Calculated properties

compound, symmetry, system, experiment, method, remark, result
yavapaiite-type BaGeP2O8, -, -2% uniaxial deformation along [100], -, PBEsol, -, cell parameter a 7.832 Å; b-axis lattice constant 5.123 Å; lattice parameter c 7.737 Å; mass density 4.298 g/cc; average distance from each atom to its closest neighbor 1.665 Å; shortest P–neighbor distance in the first coordination shell 1.521 Å
TaMoSe3Te, P3m1, -0.5% uniaxial strain along [1-100], -, rev-vdW-DF2, -, mean transverse strain ε_trans 0.106 %
MoSeTe, "P-6m2, no. 187", ε_biax = +1.2% in the (0001) plane, -, rev-vdW-DF2, -, cell parameter a 3.457 Å; lattice parameter c 13.46 Å; mass density 7.214 g/cc; average distance from each atom to its closest neighbor 2.647 Å; shortest Se–neighbor distance in the first coordination shell 2.575 Å; longest Se bond length in the first coordination shell 2.575 Å
wüstite (FeO), -, -, -, LAK, -, total magnetic moment per atom 2.00 μB/atom
AgIn2, "Fm-3m, no. 225", -, -, PBEsol, without LO-TO splitting, highest-frequency Γ mode without LO–TO splitting 132 cm⁻¹
HgCdS2, P3m1, on the lattice of HgZnS2, -, HSE06@PBE, -, theoretical band-gap energy 1.37 eV
LaIrSi3, I4mm, -2.25% biaxial strain in the (110) plane, "unstrained LaIrSi3 (BaNiSn3 type, I4mm): a = 4.278, c = 9.831 Å (powder x-ray diffraction)", r2SCAN, -, cell parameter a 4.282 Å; lattice parameter c 9.646 Å; mass density 7.807 g/cc; average distance from each atom to its closest neighbor 2.514 Å; shortest Si–neighbor distance in the first coordination shell 2.357 Å; longest Si bond length in the first coordination shell 2.570 Å
ZnCdSSe, "Pm, no. 6", -, -, PBE, -, hole eff. mass (directional harmonic avg.) 0.245 m_0
InGa3Se3S, "P3m1, no. 156", -, -, vdW-DF, -, me* 0.13 m_0
β-GaSe, -, ε_biax = +2% in the (0001) plane, -, LDA, -, "E(ε) − E(0) 6.757 meV/atom; average in-plane normal stress (+ tensile, − compressive) 2.271 GPa"
ZrSi2O6, C222, at 1.5 GPa, -, PBEsol, doubtful, hole eff. mass (directional harmonic avg.) 1.925 m_0
ScYN2, P3m1, on the lattice of ScInN2, -, PBEsol, -, me* 0.61 m_0
ScLuTa2O8, "P2, no. 3", +3% uniaxial deformation along [001], -, PBE, -, cell parameter a 4.875 Å; b-axis lattice constant 5.762 Å; lattice parameter c 5.372 Å; mass density 7.819 g/cc; average distance from each atom to its closest neighbor 1.988 Å; shortest O–neighbor distance in the first coordination shell 1.908 Å
Mo2S3Se, "P3m1, no. 156", +3% uniaxial deformation along [1-100], -, GFN1-xTB (tight binding), doubtful: it relaxed to a cell whose proportions differ from the given one's by over 8%, lowest zone-center optical phonon frequency (negative if imaginary) 18.70 cm⁻¹
CoNiGeSi, "P21, no. 4", -, -, PBE, -, formation enthalpy -0.32 eV atom⁻¹
Pb3CdSeTe3, "Pmmm, no. 47", -2.4% uniaxial deformation along [010], -, LDA, -, theoretical band-gap energy 0.00 eV